Relaxed structures from a DFT study of these cases:
- tetrakis(dimethylamido)hafnium adsorbed on a full inhibitor layer of 1-octanethiol (bound by OctSH → C8H17S* + ½ H2; 5.7 per nm²) on bare Ru(0001)
- the reaction Hf(NMe2)4 → C8H23HfN4* + H* (by C-H scission; Hf(NMe2)4 = tetrakis(dimethylamido)hafnium) at a full inhibitor layer of 1-octanethiol (bound by OctSH → C8H17S* + ½ H2; 5.7 per nm²) on bare Ru(0001)
- the reaction [C8H17S]* + Hf(NMe2)4 → NMe2* + [C8H17S]Hf(NMe2)3 (Hf(NMe2)4 = tetrakis(dimethylamido)hafnium) at a full inhibitor layer of 1-octanethiol (bound by OctSH → C8H17S* + ½ H2; 5.7 per nm²) on bare Ru(0001)
- the reaction Hf(NMe2)4 → Hf(NMe2)3* + NMe2* (Hf(NMe2)4 = tetrakis(dimethylamido)hafnium) at a full inhibitor layer of 1-octanethiol (bound by OctSH → C8H17S* + ½ H2; 5.7 per nm²) on bare Ru(0001)
- tetrakis(dimethylamido)hafnium adsorbed on a full inhibitor layer of 1-octanethiol (bound by OctSH → C8H17S* + ½ H2; 5.7 per nm²), less one molecule per cell, on bare Ru(0001)
- the reaction Hf(NMe2)4 → C8H23HfN4* + H* (by C-H scission; Hf(NMe2)4 = tetrakis(dimethylamido)hafnium) at a full inhibitor layer of 1-octanethiol (bound by OctSH → C8H17S* + ½ H2; 5.7 per nm²), less one molecule per cell, on bare Ru(0001)
- the reaction [C8H17S]* + Hf(NMe2)4 → NMe2* + [C8H17S]Hf(NMe2)3 (Hf(NMe2)4 = tetrakis(dimethylamido)hafnium) at a full inhibitor layer of 1-octanethiol (bound by OctSH → C8H17S* + ½ H2; 5.7 per nm²), less one molecule per cell, on bare Ru(0001)
- the reaction Hf(NMe2)4 → Hf(NMe2)3* + NMe2* (Hf(NMe2)4 = tetrakis(dimethylamido)hafnium) at a full inhibitor layer of 1-octanethiol (bound by OctSH → C8H17S* + ½ H2; 5.7 per nm²), less one molecule per cell, on bare Ru(0001)

They can include metastable forms and reference structures, such as a clean host or a free molecule. Learned potentials proposed many of the starting structures, and made any amorphous part.

A slab (C72H160HfN4Ru100S8), relaxed in r2SCAN+rVV10 with the first 50 atoms held:
345
Lattice="13.485 0 0 -6.7425 11.6784 0 0 0 37.5" pbc="T T F"
Ru 0 1.557 6
Ru 2.697 1.557 6
Ru 5.394 1.557 6
Ru 8.091 1.557 6
Ru 10.788 1.557 6
Ru -1.349 3.893 6
Ru 1.348 3.893 6
Ru 4.045 3.893 6
Ru 6.742 3.893 6
Ru 9.439 3.893 6
Ru -2.697 6.229 6
Ru 0 6.229 6
Ru 2.697 6.229 6
Ru 5.394 6.229 6
Ru 8.091 6.229 6
Ru -4.046 8.564 6
Ru -1.349 8.564 6
Ru 1.348 8.564 6
Ru 4.045 8.564 6
Ru 6.742 8.564 6
Ru -5.394 10.9 6
Ru -2.697 10.9 6
Ru 0 10.9 6
Ru 2.697 10.9 6
Ru 5.394 10.9 6
Ru 1.348 0.779 8.126
Ru 4.045 0.779 8.126
Ru 6.742 0.779 8.126
Ru 9.439 0.779 8.126
Ru 12.136 0.779 8.126
Ru 0 3.114 8.126
Ru 2.697 3.114 8.126
Ru 5.394 3.114 8.126
Ru 8.091 3.114 8.126
Ru 10.788 3.114 8.126
Ru -1.349 5.45 8.126
Ru 1.348 5.45 8.126
Ru 4.045 5.45 8.126
Ru 6.742 5.45 8.126
Ru 9.439 5.45 8.126
Ru -2.697 7.786 8.126
Ru 0 7.786 8.126
Ru 2.697 7.786 8.126
Ru 5.394 7.786 8.126
Ru 8.091 7.786 8.126
Ru -4.046 10.121 8.126
Ru -1.349 10.121 8.126
Ru 1.348 10.121 8.126
Ru 4.045 10.121 8.126
Ru 6.742 10.121 8.126
Ru -0.003 1.549 10.245
Ru 5.403 1.546 10.236
Ru 2.696 1.559 10.235
Ru 8.088 1.557 10.236
Ru -1.35 3.902 10.245
Ru 4.035 3.887 10.244
Ru 6.755 3.901 10.242
Ru 9.444 3.893 10.237
Ru 0.003 6.237 10.244
Ru 5.399 6.233 10.244
Ru 8.094 6.233 10.245
Ru 4.044 8.568 10.243
Ru -2.707 10.904 10.23
Ru -0.007 10.903 10.235
Ru 2.708 10.911 10.24
Ru 5.398 10.891 10.232
Ru 10.791 1.553 10.253
Ru 1.361 3.891 10.261
Ru -2.69 6.231 10.253
Ru 2.686 6.247 10.263
Ru 1.35 8.55 10.277
Ru -4.048 8.571 10.254
Ru -1.332 8.561 10.266
Ru 6.743 8.562 10.253
Ru -5.405 10.895 10.25
Ru 1.348 0.735 12.338
Ru 4.047 0.774 12.295
Ru 6.722 0.797 12.326
Ru 9.449 0.764 12.319
Ru 12.145 0.782 12.327
Ru -0.014 3.074 12.301
Ru 2.687 3.119 12.33
Ru 5.383 3.132 12.289
Ru 8.111 3.12 12.295
Ru 10.791 3.142 12.306
Ru -1.37 5.431 12.315
Ru 1.394 5.418 12.331
Ru 4.051 5.423 12.3
Ru 6.74 5.457 12.328
Ru 9.436 5.454 12.321
Ru -2.735 7.796 12.328
Ru 5.424 7.801 12.32
Ru 8.081 7.821 12.343
Ru -4.052 10.122 12.284
Ru -1.367 10.139 12.317
Ru 1.348 10.138 12.29
Ru 4.06 10.149 12.313
Ru 6.779 10.142 12.286
Ru 2.743 7.79 12.35
Ru 0.005 7.809 12.556
S 8.056 1.624 14.033
S -0.008 6.027 14.015
S 2.711 1.314 14.101
S -1.242 2.261 14.113
S 5.331 4.635 14.051
S 9.427 6.981 14.051
S 4.202 8.677 14.073
S -0.002 9.625 14.052
H -3.235 11.077 15.332
H 0.056 0.766 15.437
H 7.236 3.213 15.592
H 6.535 10.02 15.557
C 3.043 0.335 15.653
C -0.591 1.6 15.715
C 7.866 2.331 15.727
H 9.731 3.379 15.66
H -0.634 11.132 15.736
C 4.859 4.53 15.831
H -3.048 5.821 15.84
C -0.133 6.353 15.823
C 9.667 6.598 15.83
C 4.526 9.273 15.805
C -0.107 10.176 15.81
H 4.04 10.251 15.845
H 1.855 11.015 15.848
H 1.002 3.009 15.926
H 3.767 4.548 15.856
H 1.85 7.166 15.946
H -0.721 7.27 15.901
H 4.859 1.391 15.998
H 2.075 0.12 16.112
H 5.198 3.55 16.166
H -0.719 5.526 16.232
H 6.498 5.845 16.231
H 8.727 6.158 16.178
H -2.571 8.303 16.151
H 6.456 8.389 16.205
C 5.977 9.374 16.246
H 12.023 1.212 16.254
H 7.333 1.59 16.33
C 9.207 2.686 16.329
H -0.747 9.467 16.342
H 9.827 1.783 16.38
C 3.929 1.178 16.542
C 0.139 2.662 16.509
H 1.714 5.506 16.503
C 1.209 6.478 16.512
H 4.93 6.559 16.543
H 3.975 8.589 16.458
H 1.773 9.372 16.457
C 1.251 10.333 16.459
H -0.521 3.527 16.64
C 5.504 5.633 16.646
H 3.44 2.148 16.69
C -3.41 7.804 16.651
H -4.224 8.536 16.676
C 9.056 3.286 17.721
H 8.519 4.242 17.657
C 5.993 9.933 17.675
H 5.604 10.959 17.656
H 1.205 1.269 17.771
H 11.009 4.187 17.831
H -1.915 11.337 17.8
H 7.335 0.137 17.881
C 4.25 0.585 17.908
C 0.579 2.163 17.88
C 1.02 6.967 17.944
H 0.541 7.954 17.924
H -5.411 10.51 17.866
C 1.131 10.86 17.887
H 9.847 0.039 17.985
H -2.288 6.562 18.001
H 2.232 3.522 18.132
C 5.651 5.238 18.109
C -3.015 7.382 18.063
H 5.929 1.889 18.236
H 6.209 4.296 18.165
H 3.039 7.669 18.21
H 8.43 2.627 18.338
H 5.273 9.362 18.278
H 3.319 0.304 18.416
H -0.305 1.844 18.449
H 10.936 2.542 18.436
C 10.39 3.495 18.419
H 7.314 6.549 18.446
H -1.536 8.903 18.411
C 7.325 9.929 18.42
H 4.666 5.029 18.546
H 0.314 6.306 18.465
H 7.713 8.905 18.482
H 0.509 10.177 18.482
H -3.893 6.964 18.574
H 3.002 10.09 18.628
C 2.471 11.049 18.584
C 1.333 3.213 18.684
C 5.014 1.586 18.765
H 0.711 4.112 18.777
H 2.752 6.056 18.837
C 2.307 7.054 18.751
H 4.416 2.501 18.857
C 6.368 6.288 18.941
C -2.421 8.494 18.915
H 5.775 7.211 18.966
H -3.132 9.324 18.996
C 10.247 4.014 19.841
H 9.746 4.991 19.831
C 7.155 10.499 19.827
H 6.778 11.527 19.753
H 8.544 0.905 19.932
H 2.354 1.833 19.985
H 1.609 8.624 20.039
C 2.324 11.619 19.988
H 6.011 0.192 20.069
H 11.05 0.766 20.115
C 1.726 2.729 20.072
H -1.26 4.84 20.053
C 2.086 7.641 20.138
C 5.381 1.085 20.152
H -1.334 7.162 20.206
H -4.281 11.058 20.208
H 7.275 4.917 20.325
C -2.026 8.009 20.304
H 6.365 9.931 20.338
H 9.582 3.34 20.4
H 3.354 4.109 20.38
C 6.656 5.822 20.36
H 4.09 8.381 20.388
H 6.996 2.474 20.463
H -1.395 3.161 20.539
H 0.822 2.41 20.608
C -1.913 4.129 20.578
H 1.671 10.963 20.581
C 10.386 0.132 20.72
H 4.47 0.761 20.672
H 1.369 7.015 20.687
H 8.285 7.172 20.729
H -0.496 9.475 20.67
C -5.082 10.493 20.701
H 5.715 5.523 20.841
H -2.915 7.611 20.813
H -4.708 9.467 20.808
H 4.158 10.845 20.814
C 2.448 3.777 20.905
C 6.093 2.137 20.991
H 1.811 4.666 21
C 3.361 7.786 20.956
H 5.457 3.027 21.079
H 3.82 6.799 21.098
C 7.344 6.876 21.211
H 6.724 7.781 21.243
C -1.387 9.079 21.176
H -2.075 9.925 21.279
H 1.032 0.43 21.969
H 9.697 1.719 21.984
C -2.076 4.555 22.028
C 10.216 0.761 22.097
H -2.585 5.527 22.065
C -5.336 11.085 22.083
H 12.238 1.533 22.199
H 3.518 2.433 22.196
H 2.666 9.423 22.153
H 7.139 0.777 22.278
C 2.823 3.275 22.293
H -0.083 5.364 22.327
C 3.127 8.441 22.31
C 6.478 1.645 22.379
H -0.274 7.748 22.445
H 10.744 3.844 22.531
H -3.297 11.672 22.529
H 8.279 5.525 22.593
C 7.63 6.408 22.631
C -0.99 8.572 22.556
H 5.139 9.194 22.579
H 7.342 10.522 22.568
H 9.554 0.133 22.707
H 8.04 3.11 22.723
H 4.336 4.776 22.704
C 11.535 0.974 22.824
H 1.929 2.87 22.778
H -0.251 3.669 22.793
C -0.76 4.637 22.785
H 5.581 1.28 22.894
H 2.393 7.852 22.875
H 0.499 10.09 22.964
C -4.106 11.09 22.979
H 12.008 0.02 23.069
H 6.694 6.073 23.094
H -4.248 7.79 23.073
H -1.87 8.14 23.051
C 4.402 8.598 23.125
H -3.73 10.077 23.141
C 7.152 2.715 23.225
C 3.438 4.356 23.17
H 2.733 5.178 23.326
H 4.857 7.625 23.333
H 6.479 3.557 23.4
C -0.39 9.661 23.434
C 8.271 7.487 23.488
H 7.639 8.379 23.532
H -1.103 10.474 23.589
H 11.407 1.535 23.753
H -0.917 4.936 23.824
H -4.322 11.527 23.956
H 4.216 9.092 24.082
H 7.465 2.326 24.196
H 3.724 3.969 24.15
H 0.435 1.431 24.435
H 9.784 4.981 24.403
H -0.096 9.279 24.413
H 8.44 7.147 24.512
H 1.487 6.654 24.668
H 1.352 2.842 24.996
H -0.24 6.814 25.001
H 10.112 3.395 25.117
C 0.77 1.981 25.329
C 9.905 4.442 25.353
C 0.738 6.698 25.473
H -2.775 7.026 25.575
H 11.939 0.688 25.867
H 1.442 1.309 25.886
H 8.937 4.488 25.876
N -0.344 2.415 26.141
N -2.513 4.998 26.15
H 0.946 7.612 26.052
H 2.877 5.26 26.215
N 0.778 5.517 26.305
C -2.727 6.394 26.475
C 12.38 1.299 26.668
Hf -0.753 4.278 26.844
C 2.067 5.372 26.952
H -3.658 6.549 27.041
H -1.904 6.782 27.093
H 13.006 0.632 27.281
H 11.56 1.655 27.302
H 2.088 4.485 27.594
H 2.312 6.241 27.58
H 0.763 2.736 28.903
N -0.838 4.098 28.88
H -2.478 5.36 29.225
C 0.111 3.273 29.598
C -1.756 4.758 29.781
H -0.396 2.518 30.218
H 0.751 3.867 30.27
H -2.325 4.033 30.383
H -1.233 5.424 30.485

A slab (C72H160HfN4Ru100S8), relaxed in r2SCAN+rVV10 with the first 50 atoms held:
345
Lattice="13.485 0 0 -6.7425 11.6784 0 0 0 37.5" pbc="T T F"
Ru 0 1.557 6
Ru 2.697 1.557 6
Ru 5.394 1.557 6
Ru 8.091 1.557 6
Ru 10.788 1.557 6
Ru -1.349 3.893 6
Ru 1.348 3.893 6
Ru 4.045 3.893 6
Ru 6.742 3.893 6
Ru 9.439 3.893 6
Ru -2.697 6.229 6
Ru 0 6.229 6
Ru 2.697 6.229 6
Ru 5.394 6.229 6
Ru 8.091 6.229 6
Ru -4.046 8.564 6
Ru -1.349 8.564 6
Ru 1.348 8.564 6
Ru 4.045 8.564 6
Ru 6.742 8.564 6
Ru -5.394 10.9 6
Ru -2.697 10.9 6
Ru 0 10.9 6
Ru 2.697 10.9 6
Ru 5.394 10.9 6
Ru 1.348 0.779 8.126
Ru 4.045 0.779 8.126
Ru 6.742 0.779 8.126
Ru 9.439 0.779 8.126
Ru 12.136 0.779 8.126
Ru 0 3.114 8.126
Ru 2.697 3.114 8.126
Ru 5.394 3.114 8.126
Ru 8.091 3.114 8.126
Ru 10.788 3.114 8.126
Ru -1.349 5.45 8.126
Ru 1.348 5.45 8.126
Ru 4.045 5.45 8.126
Ru 6.742 5.45 8.126
Ru 9.439 5.45 8.126
Ru -2.697 7.786 8.126
Ru 0 7.786 8.126
Ru 2.697 7.786 8.126
Ru 5.394 7.786 8.126
Ru 8.091 7.786 8.126
Ru -4.046 10.121 8.126
Ru -1.349 10.121 8.126
Ru 1.348 10.121 8.126
Ru 4.045 10.121 8.126
Ru 6.742 10.121 8.126
Ru 0.001 1.543 10.247
Ru 2.698 1.555 10.234
Ru 8.087 1.554 10.24
Ru -1.35 3.896 10.244
Ru 4.034 3.884 10.247
Ru 6.751 3.906 10.241
Ru 9.445 3.896 10.236
Ru -2.693 6.224 10.249
Ru 0 6.229 10.238
Ru 2.69 6.238 10.25
Ru 5.397 6.233 10.248
Ru 8.097 6.233 10.24
Ru -1.343 8.577 10.249
Ru 4.043 8.568 10.24
Ru 6.74 8.561 10.25
Ru -2.699 10.894 10.242
Ru 5.395 10.889 10.231
Ru 5.406 1.543 10.251
Ru 10.79 1.55 10.252
Ru 1.361 3.888 10.261
Ru -4.049 8.568 10.253
Ru 1.357 8.569 10.257
Ru -5.402 10.894 10.254
Ru -0.006 10.899 10.265
Ru 2.698 10.901 10.253
Ru 1.343 0.727 12.345
Ru 4.058 0.761 12.304
Ru 6.734 0.797 12.336
Ru 9.445 0.764 12.322
Ru 12.147 0.769 12.326
Ru -0.019 3.076 12.295
Ru 2.691 3.11 12.337
Ru 5.379 3.121 12.293
Ru 8.111 3.128 12.275
Ru 10.79 3.135 12.31
Ru -1.35 5.437 12.313
Ru 1.388 5.424 12.326
Ru 4.058 5.408 12.287
Ru 9.437 5.448 12.327
Ru 6.721 5.472 12.33
Ru -2.719 7.801 12.315
Ru 0.003 7.751 12.308
Ru 2.715 7.792 12.333
Ru 5.422 7.796 12.322
Ru 8.083 7.818 12.342
Ru -4.049 10.113 12.293
Ru 1.302 10.121 12.349
Ru 6.778 10.138 12.285
Ru 4.049 10.152 12.314
Ru -1.333 10.12 12.367
S 8.09 1.695 14.045
S -0.013 6.171 14.022
S 9.431 7.013 14.033
S 4.114 8.642 14.029
S 2.724 1.416 14.058
S -1.266 2.266 14.084
S 5.375 4.695 14.087
S -0.035 9.744 14.298
H 6.245 0.233 15.357
H 7.304 3.454 15.413
H 4.182 6.317 15.381
H 0.076 0.946 15.526
H 9.773 3.656 15.575
C 4.627 5.356 15.647
H 6.154 10.141 15.595
H -3.106 11.526 15.614
C -0.635 1.747 15.738
C 7.916 2.584 15.656
H -0.94 7.49 15.729
C -0.209 10.924 15.723
C 3.067 0.767 15.768
C -0.291 6.611 15.782
C 4.224 9.206 15.785
H 3.626 10.118 15.81
H 0.839 3.29 15.899
H 3.827 4.66 15.913
C -3.925 6.896 15.855
H 4.736 2.082 16.046
H -3.15 6.144 16.027
H 1.558 7.663 15.965
H -2.727 8.671 16.019
H 1.828 11.515 16.024
H 2.102 0.517 16.215
H -0.835 5.776 16.232
H 8.606 6.492 16.201
H 11.993 1.329 16.275
H 7.353 1.927 16.322
C 9.245 2.982 16.261
H 6.52 6.073 16.283
H 6.208 8.524 16.285
C 5.635 9.46 16.282
H -1.044 10.507 16.298
H 9.879 2.094 16.373
H 3.724 8.442 16.386
H -4.416 8.911 16.439
C -0.01 2.908 16.48
H -0.74 3.723 16.537
C 0.983 6.924 16.536
C -3.58 8.209 16.533
C 3.82 1.8 16.581
H 3.209 2.708 16.645
H 1.605 6.024 16.612
H 1.448 9.921 16.641
C 1.061 10.944 16.561
C 5.698 5.479 16.703
H 6.112 4.49 16.922
H 8.458 4.565 17.492
C 9.031 3.64 17.62
H 5.054 11.032 17.627
C 5.555 10.057 17.687
H -2.558 4.654 17.797
H 4.79 7.105 17.791
H 0.073 8.393 17.814
H -5.927 10.857 17.839
H 4.788 0.429 17.94
H 7.092 0.794 17.923
H 1.133 1.692 17.852
C 0.424 2.528 17.89
C 0.647 7.463 17.923
C 4.158 1.324 17.99
C 5.229 6.122 17.997
H -2.465 7.175 18.047
C -3.243 7.949 17.999
C 0.864 11.505 17.968
H 1.928 4.056 18.113
H 9.586 0.65 18.162
H 8.407 2.984 18.243
H 5.784 2.701 18.295
H 2.545 8.409 18.3
H 4.896 9.428 18.303
H -1.888 9.596 18.284
H -0.445 2.158 18.45
C 10.316 3.947 18.374
H 4.43 5.52 18.449
H -0.022 6.758 18.435
C 6.875 10.229 18.427
H 3.239 1.016 18.505
H 10.914 3.03 18.462
H 7.18 6.853 18.493
H -4.12 7.52 18.502
H 7.371 9.254 18.536
H 0.193 10.843 18.531
C 8.911 0.001 18.738
C 1.048 3.686 18.657
H 0.338 4.522 18.689
C 4.856 2.405 18.805
H 4.226 3.304 18.82
C 1.86 7.716 18.806
C -2.766 9.163 18.781
H -3.537 9.944 18.773
H 2.68 10.712 18.821
H 2.416 6.78 18.937
C 6.381 6.274 18.977
H 6.811 5.288 19.189
H 12.906 0.148 19.673
H 9.46 5.435 19.673
C 10.052 4.515 19.762
C 6.65 10.851 19.802
H 8.194 1.558 20.037
H 2.158 2.471 20.042
H -1.566 5.554 20.04
H 0.945 9.227 20.029
C 8.712 0.594 20.127
C 1.447 3.306 20.074
H 5.538 7.924 20.061
H -4.86 11.655 20.112
H 5.817 1.105 20.226
C 5.18 1.997 20.234
H -1.657 7.993 20.201
C 1.487 8.283 20.167
C -2.408 8.795 20.216
H 10.674 1.454 20.327
H 9.426 3.806 20.322
H 2.924 4.854 20.349
C 5.993 6.95 20.279
H 5.929 10.233 20.355
H 6.795 3.389 20.525
H 0.564 2.926 20.605
H -1.554 3.893 20.602
C -2.171 4.801 20.562
H 3.407 9.165 20.592
H -0.99 10.372 20.577
H 4.255 1.696 20.744
H 0.778 7.602 20.659
H 7.951 7.718 20.709
H -3.291 8.364 20.707
C -5.585 11.03 20.651
H 1.295 11.626 20.705
H 5.214 6.36 20.778
H -5.096 10.059 20.801
C 10.007 0.798 20.904
C 2.048 4.45 20.877
H 1.323 5.273 20.936
C 5.861 3.103 21.029
H 5.229 4.002 21.018
H 3.793 11.519 20.998
C 2.675 8.513 21.09
C -1.884 9.95 21.054
H -2.624 10.76 21.072
C 7.168 7.142 21.223
H 3.189 7.561 21.266
H 7.615 6.168 21.459
H 0.354 0.947 21.841
H -3.066 6.189 21.94
C -2.462 5.273 21.98
C -5.886 11.665 22.004
H 9.232 2.335 22.188
H 3.229 3.255 22.21
H 1.779 10.091 22.231
C 9.792 1.398 22.288
C 2.454 4.026 22.281
H -0.587 6.304 22.35
H 6.317 8.814 22.258
H 2.816 0.842 22.359
H -0.793 8.733 22.445
C 2.268 9.129 22.42
H 6.804 1.823 22.468
H 11.746 2.322 22.458
C 6.171 2.717 22.468
H 10.404 4.52 22.481
C 6.783 7.856 22.51
C -1.539 9.536 22.479
H 6.879 11.036 22.541
H 3.821 5.663 22.68
H 1.598 3.544 22.767
H 7.799 4.118 22.774
C -1.203 5.518 22.798
C 2.092 0.197 22.866
H 9.154 0.728 22.879
H -0.593 4.611 22.852
H 1.505 8.494 22.884
H -4.736 8.655 22.929
H 4.2 9.959 22.95
H -0.127 11.13 22.872
C 11.094 1.657 23.033
H 5.242 2.427 22.975
H 6.012 7.274 23.027
H -2.426 9.097 22.954
C 2.954 5.178 23.14
H -4.153 10.926 23.079
H 11.642 0.728 23.203
C 6.854 3.832 23.247
H 6.226 4.726 23.288
H 2.178 5.94 23.266
C -1.017 10.687 23.326
C 7.967 8.083 23.435
C 3.424 9.325 23.388
H -1.763 11.479 23.418
H 3.887 8.368 23.644
H 8.405 7.13 23.742
H 1.843 0.666 23.82
H -1.439 5.822 23.821
H 10.924 2.127 24.005
H 3.254 4.838 24.135
H 7.075 3.53 24.273
H 7.684 8.628 24.338
H 3.094 9.796 24.317
H -0.746 10.36 24.333
H 0.089 2.506 24.443
H 9.375 5.346 24.508
H 0.62 7.766 24.686
H 0.802 4.078 24.848
C 0.494 3.117 25.265
H 9.912 3.838 25.257
H -1.037 7.817 25.296
C 9.56 4.849 25.47
H 1.397 2.603 25.633
C 0.009 7.738 25.602
H -3.539 7.539 25.746
H 2.301 6.448 25.882
H 8.592 4.775 25.987
H 12.152 1.379 26.194
H 0.261 8.64 26.183
N -0.479 3.312 26.317
N -2.954 5.561 26.264
N 0.242 6.527 26.354
C -3.392 6.895 26.626
C 1.63 6.413 26.753
C -0.867 2.055 26.926
Hf -1.115 5.132 26.979
H 9.148 6.879 27.189
H 0 1.525 27.349
H 1.814 5.459 27.26
H -2.646 7.389 27.267
H 1.936 7.219 27.436
H 11.902 2.222 27.734
N -1.264 4.998 29.013
H 0.788 4.567 29.192
H 10.166 5.364 29.211
C -0.092 4.733 29.821
C -2.442 5.172 29.832
H -0.223 3.832 30.439
H 10.835 4.276 30.437
H 0.141 5.566 30.502
H -2.334 6.014 30.534
